Calculated properties

Within r2SCAN, Sc2MnInC (space group P4/mmm) is found to have a mean Mn spin magnetic moment including the spin polarization it induces of 3.19 μB.
Within r2SCAN, ScCoBN (space group P4/nmm) is found to have a mean Co spin magnetic moment including the spin polarization it induces of 0.10 μB.
Within r2SCAN+U+rVV10, Cs2WCl4F2 (space group C2/m) is found to have a mean W spin magnetic moment including the spin polarization it induces of 2 μB.
Within r2SCAN+U+rVV10, NaYMnBr6 (space group P-31c) is found to have a mean Mn spin magnetic moment including the spin polarization it induces of 5 μB.
Within r2SCAN, BaFeCoAs2 (space group I-4m2) is found to have a mean Fe spin magnetic moment including the spin polarization it induces of 2.95 μB and a mean Co spin magnetic moment including the spin polarization it induces of 1.67 μB.
NaRuO4 (sodium perruthenate) (space group I4_1/a) was studied in r2SCAN, where its mean Ru spin magnetic moment including the spin polarization it induces equals 0.81 μB.
Within r2SCAN, C15 TiCo2 (space group Fd-3m) is found to have a mean Co spin magnetic moment including the spin polarization it induces of 1.02 μB.
Within r2SCAN, Hf4CrZn3 (space group P4/mmm) is found to have a mean Cr spin magnetic moment including the spin polarization it induces of 1.36 μB.
YTiAs (space group I4/mmm) was studied in r2SCAN (remark: With all its spins parallel, the crystal lies 28 meV per spin above this order in r2SCAN, which is far more than in the model. So its spins don't follow the model, and none of these values can be relied on), where its mean Ti spin magnetic moment including the spin polarization it induces equals 1.45 μB.
Within r2SCAN, FrYMnSe3 (space group Cmcm) is found to have a mean Mn spin magnetic moment including the spin polarization it induces of 4.9 μB.
MoOSeCl7 (space group P-1) was studied in r2SCAN+U+rVV10, where its mean Mo spin magnetic moment including the spin polarization it induces equals 1 μB.
Within r2SCAN+U+rVV10, CrF5 (space group C2/c) is found to have a mean Cr spin magnetic moment including the spin polarization it induces of 1 μB.
Within r2SCAN, Ag3MnF8 (space group C222) is found to have a mean Mn spin magnetic moment including the spin polarization it induces of 2 μB.
Sr2FeSnO6 (space group Fm-3m) was studied in r2SCAN, where its mean Fe spin magnetic moment including the spin polarization it induces equals 3.98 μB.
Within r2SCAN+U, MnP4O12 (space group P2_1) is found to have a mean Mn spin magnetic moment including the spin polarization it induces of 3 μB.
Ba3NbF10 (space group Cmcm) was studied in r2SCAN, where its mean Nb spin magnetic moment including the spin polarization it induces equals 1 μB.